MACE-MPA-0 (machine-learned potential) run on BaSrSb4O12 in P2/m, -2.25% biaxial strain in the (001) plane finished: volume = 15.3 Å³ per atom